First-principles data

At the PBEsol level, a neutral missing Co atom (next to 6 Co) in AgCo7Ta4 (space group R-3m) (36 atoms/cell) (remark: doubtful: two programs disagree under PBEsol) shows a net spin moment of the cell of 3.689 μB.
According to LDA, an ultrathin sheet of H2S2Sr (space group P-3m1) (number of layers: 4) has an ionization potential of 5.34 eV.
At the MN15 level, a neutral Te vacancy (site 2 of 2) in Al2Te2ClI (space group Cm) (36-atom cell) shows a computed widest gap near the Fermi level of 3.470 eV and a computed gap between filled and empty levels of 3.470 eV.
At the HSE06 level, a neutral missing Ca atom (site 1 of 3) in Ca5MnSe6 (space group C2/m) (36-atom supercell, elemental reference states) (remark: doubtful: it includes the strain energy of another functional's geometry) shows a defect formation energy of 6.60 eV.
According to TASK, MoTa2 (space group P-3m1) has a density of states within about 0.4 eV of the Fermi level of 0.900 states/eV per atom.
At the HSE06 level, the (001) surface of CaMgGe (space group Pnma) (12.4 Å film) shows a computed band gap of 0.34 eV.
According to HSE06, the (100) surface plane of La2O2Pd (space group I4/mmm) (7.9 Å slab) has an ionization potential of 2.81 eV.
According to LDA, a (10-11)-oriented film of Mo3Ti4 (~11 Å thick ({433} of the parent cubic lattice), outermost Ti replaced by Hf) has a density of states within about 0.2 eV of the Fermi level of 1.407 states/eV per atom.
At the HISS level, the (100) surface plane of Nb8Ni (space group I4/mmm) (19.1 Å slab) (remark: doubtful: it includes the strain energy of another functional's geometry) shows a surface energy of 2.78 J/m².
According to PBEsol, the (11-20) surface plane of BaGaGeH (space group P3m1) (10.8 Å slab) has a surface energy of 0.77 J/m².
According to HSE06, CdTe (space group Pbca) has a computed band gap of 1.64 eV. Experimentally, CdTe (F-43m) has a band gap of 1.44 eV (298 K).
According to PBEsol, AuCl6CuRb2 (space group I4/mmm) has a hole mass (harmonic mean over directions) of 0.264 m_e, a shear modulus (Hill average) of 7.58 GPa, a Young's modulus (Hill average) of 20.12 GPa, an elastic constant C11 of 36.76 GPa and an elastic constant C12 of 18.01 GPa.
At the HSE06 level, the (010) surface plane of Cd2HgS3 (space group Cmc21) (3.6 Å slab) shows a mean distance to the nearest neighbour of 2.461 Å, a distance between the film's outermost nuclei of 1.732 Å and a shortest distance between two atoms of 2.460 Å.
At the HSE12s level, an ultrathin sheet of GaNi3Te2 (remark: doubtful) shows a work function of 4.61 eV.
At the HSE06 level, the (11-20) surface plane of Al4As4SeZn (space group R3m) (4.0 Å slab) shows a computed smallest direct gap of 2.733 eV.
According to TM, a neutral missing Te atom (site 4 of 6) in CdHg5Te6 (space group P3m1) (36-atom supercell, elemental reference states) (remark: doubtful: it includes the strain energy of another functional's geometry) has a defect formation energy of 1.28 eV.